DFT results

RPBE on rescaled rev-vdW-DF2 geometries gives one Hf dopant at a first-layer Ta lattice site of the Ta(110) slab (remark: the same calculation in rev-vdW-DF2 missed its lab check on pure metals) an energy to replace one tantalum atom with hafnium using the elemental solids as reservoirs of -0.22 eV and an impurity segregation energy, E(this site) − E(same site type 4.6 Å deep) of -0.62 eV.
RPBE on rescaled rev-vdW-DF2 geometries gives Sb in place of one Ir atom 0.3 Å below the Al/Ir-terminated IrAl(110) surface (Sb relaxes off the site) (remark: the same calculation in rev-vdW-DF2 missed its lab check on pure metals) a substitutional impurity formation energy (μ_Sb set by gaseous SbH₃ minus 3/2 H₂, μ_Ir by bulk solid Ir) of -0.22 eV and an impurity segregation energy, E(this site) − E(same site type 4.4 Å deep) of -3.85 eV.
BEEF-vdW on rescaled rev-vdW-DF2 geometries predicts that Si-terminated Mo₃Si(110) with one Si atom in the surface plane replaced by S (remark: the same calculation in rev-vdW-DF2 missed its lab check on pure metals) has a reaction energy for substituting S for Si, consuming H₂S(g) and releasing H₂(g) and Si(s) of -0.87 eV and an impurity segregation energy, E(this site) − E(same site type 3.2 Å deep) of -3.32 eV.
r2SCAN+rVV10 on rescaled rev-vdW-DF2 geometries predicts that a single phosphorus solute atom on a substitutional site 2.2 Å below the (111) surface of iridium (remark: the same calculation in rev-vdW-DF2 missed its lab check on pure metals) has a substitutional impurity formation energy (μ_P set by gaseous PH₃ minus 3/2 H₂, μ_Ir by bulk solid Ir) of 0.69 eV and an impurity segregation energy, E(this site) − E(same site type 4.4 Å deep) of -0.58 eV.
rev-vdW-DF2 gives a single tantalum solute atom on a substitutional site 4.6 Å below the (101̄0) surface of ruthenium (remark: this method missed its lab check on pure metals) an energy to replace one ruthenium atom with tantalum using the elemental solids as reservoirs of -0.75 eV.
RPBE on rescaled rev-vdW-DF2 geometries gives the In_Sc defect 4.9 Å beneath the Al/Sc-terminated (111) surface of Al₃Sc (remark: the same calculation in rev-vdW-DF2 missed its lab check on pure metals) a substitutional impurity formation energy (μ_In set by gaseous InH₃ minus 3/2 H₂, μ_Sc by bulk solid Sc) of 1.60 eV.
RPBE on rescaled rev-vdW-DF2 geometries gives Ge-substituted tetragonal MoSi₂(112) (Si-terminated, one Si → Ge, site depth 2.5 Å) (remark: the same calculation in rev-vdW-DF2 missed its lab check on pure metals) an energy to replace one silicon atom with germanium using the elemental solids as reservoirs of 0.79 eV and an impurity segregation energy, E(this site) − E(same site type 4.4 Å deep) of 0.13 eV.
BEEF-vdW on rescaled rev-vdW-DF2 geometries predicts that substitutional As at the Ti site 1.3 Å below the Al-terminated γ-TiAl(110) surface (indexed on the four-atom unit cell) (remark: the same calculation in rev-vdW-DF2 missed its lab check on pure metals) has a substitutional impurity formation energy (μ_As set by gaseous AsH₃ minus 3/2 H₂, μ_Ti by bulk solid Ti) of -0.98 eV and an impurity segregation energy, E(this site) − E(same site type 4.2 Å deep) of -0.50 eV.